compound	method	valence offset (film less substrate) [eV]	conduction offset (film less substrate) [eV]
BiGaO3(100)/Sr3SiO5(110), fit 2	r2SCAN+rVV10 with HSE06 band edges	-1.56	-4.23